Simulation summary

wurtzite aluminum nitride; DFT-HSE06; N self-force constant along the softest principal axis: 21.2 eV/Å²; intermediate principal value of the onsite force-constant tensor Φii of the nitrogen atom: 22.4 eV/Å²; on-site force constant of N along the stiffest direction: 22.4 eV/Å²
monoclinic HfO2 (P21/c), N on O's site, threefold O site, charge -1; DFT-HSE06; N self-force constant along the softest principal axis: 5.2 eV/Å²; intermediate principal value of the onsite force-constant tensor Φii of the nitrogen atom: 21.3 eV/Å²; on-site force constant of N along the stiffest direction: 38.0 eV/Å²
wurtzite ZnO (P63mc), N on O's site, charge -1; DFT-HSE06; N self-force constant along the softest principal axis: 17.9 eV/Å²; intermediate principal value of the onsite force-constant tensor Φii of the nitrogen atom: 19.4 eV/Å²; on-site force constant of N along the stiffest direction: 19.4 eV/Å²
beta-silicon nitride, site: N, Wyckoff 2c (3-fold axis); DFT-PBEsol; N self-force constant along the softest principal axis: 9.2 eV/Å²; intermediate principal value of the onsite force-constant tensor Φii of the nitrogen atom: 37.8 eV/Å²; on-site force constant of N along the stiffest direction: 37.8 eV/Å²
baddeleyite (zirconium dioxide), N_O center, O_3c site, charge state q = -1; DFT-r2SCAN; N self-force constant along the softest principal axis: 4.5 eV/Å²; intermediate principal value of the onsite force-constant tensor Φii of the nitrogen atom: 17.7 eV/Å²; on-site force constant of N along the stiffest direction: 32.7 eV/Å²
4H-silicon carbide, N_i center, 4H polytype, neutral, 1 unpaired electron; DFT-r2SCAN; N self-force constant along the softest principal axis: 5.3 eV/Å²; intermediate principal value of the onsite force-constant tensor Φii of the nitrogen atom: 45.5 eV/Å²; on-site force constant of N along the stiffest direction: 51.7 eV/Å²
cubic boron arsenide, N_i center, defect charge of -1; DFT-HSE06 (remark: from a small supercell, whose images affect the defect strongly; rough, as an atom is too loosely held to be harmonic; rough, as it relaxed to another structure than r2SCAN's; that move may be an artifact of one k-point; rough, as its distortion may be an artifact of one k-point); N self-force constant along the softest principal axis: 1.7 eV/Å²; intermediate principal value of the onsite force-constant tensor Φii of the nitrogen atom: 13.4 eV/Å²; on-site force constant of N along the stiffest direction: 66.8 eV/Å²